{"formula": "orthorhombic GeSiCSn", "sg": "Pmm2, orthorhombic", "xc": "DFT (PBEsol)", "density of states N(E) averaged over approximately EF ± 0.2 eV [states/eV per atom]": 0.292}
{"formula": "trigonal PtSnMoS6", "sg": "P3m1, trigonal", "xc": "r2SCAN+rVV10", "density of states N(E) averaged over approximately EF ± 0.2 eV [states/eV per atom]": 0.166}
{"formula": "orthorhombic Ag5CuSn2", "sg": "Pmm2, orthorhombic", "case": "ε = +3% along [100], all other strain components zero", "xc": "DFT (r2SCAN)", "density of states N(E) averaged over approximately EF ± 0.2 eV [states/eV per atom]": 0.281, "E_strain [meV atom⁻¹]": 6.062, "uniaxial stress σ (positive in tension) [GPa]": 3.364}
{"formula": "monoclinic Mo2NbCN2", "sg": "Pm, monoclinic", "case": "at the lattice parameters of Ta2NbCN2", "xc": "LAK", "density of states N(E) averaged over approximately EF ± 0.2 eV [states/eV per atom]": 0.405}